A Ga atom (bonded to 5 O; 3.83 Å from the defect) at an O vacancy (charge +2; the missing O was bonded to 1 Ga and 2 Zn; nearest metals Zn at 1.9 Å, Zn at 2.0 Å, Ga at 2.2 Å, Zn at 3.3 Å and Ga at 3.5 Å) in amorphous InGaZnO4 of low density (5.24 g/cm³) was studied in DFT-r2SCAN (remark: such values missed their lab check; a learned potential made the glass), where its ⁷¹Ga quadrupole coupling constant (C_Q) equals 16.5 MHz and its EFG asymmetry parameter η equals 0.78.
The band of the bend of OH bonded to Si (mixed with the motion of the slab's own bonds; the lower in wavenumber of 2 such; one mode per cell) at the reacting site before the step O-SiH2I* + H2O → O-SiH2(OH)* + HI (earlier: SiH2I2 binds at O-H and loses I as HI) on α-cristobalite SiO<sub>2</sub>(101) surface with 4.9 single silanol groups per nm² (1.6 nm² surface cell) was studied in DFT-PBEsol (remark: such values missed their lab check in r2SCAN+rVV10; less sure, as it couples to atoms that were held), where its band position (harmonic approximation) equals 808 1/cm.